Computed values

| crystal | space group | theory | remark | formation energy per atom [eV atom⁻¹] |
|---|---|---|---|---|
| Ga2InBAs4 | Pm, #6 | hybrid DFT (HSE06) | - | -0.1 |
| Cd5ZnSe3Te3 | P3m1 | PET-MAD-S 1.6+D3(BJ) (machine-learned potential) | - | -0.6 |
| Ti3C2V | P63/mmc | DFT (PBEsol) | - | -0.5 |
| NbZrHfN3 | P63mc, #186 | DFT (r2SCAN) | - | -1.7 |
| Al2Ga2P3N | R3m, #160 | DFT (PBEsol) | - | -0.4 |
| Mg2PbS2Se | Cmc21, #36 | PET-MAD-S 1.6 (machine-learned potential) | - | -1.2 |
| Sn2Zn4CdMg5 | I4/mmm, #139 | PET-OMAD-S (machine-learned potential) | - | -0.1 |
| WTiCdO6 | P312, #149 | hybrid DFT (HSE06) | - | -2.3 |
| ordered LaP0.5Sb0.5 | P4/mmm, #123 | MACE-MPA-0 (machine-learned potential) | - | -1.3 |
| Co3Mn3Zr3Si2Ge | Imm2, #44 | DFT (LDA) | doubtful: it includes the strain energy of another functional's geometry | -0.4 |
| AlIn3Sc2N6 | Cmmm, #65 | DFT (LDA) | doubtful: it includes the strain energy of another functional's geometry | -0.9 |
| V4N3 | I4/mmm, #139 | hybrid DFT (HSE06) | - | -1.1 |
| Rh2LaGe2 | I4/mmm, #139 | WC | - | -0.9 |
| ordered Mg0.25Zn0.75Te | P-43m, #215 | PET-OMat-S (machine-learned potential) | - | -0.6 |
| Al2Pt2RuCoTi2 | C222, #21 | PET-OMat-S (machine-learned potential) | doubtful: it relaxed to a cell whose proportions differ from the given one's by over 8% | -0.8 |
| Sn5Se7 | C2/m, #12 | DFT (PBEsol) | - | -0.4 |